DFT results

zinc substituting for hafnium near the interface of amorphous HfO2 on amorphous InGa3Zn2O8, 5.6 Å into the amorphous HfO2 from interface 2, at a site bonded to 7 O; r2SCAN (remark: one site in one model; shallow levels aren't counted; includes a wider rearrangement of the stack); stable charge with the Fermi level at the VBM of amorphous InGa3Zn2O8: 0.00 e; stable charge with the Fermi level at the CBM of amorphous InGa3Zn2O8: -2 e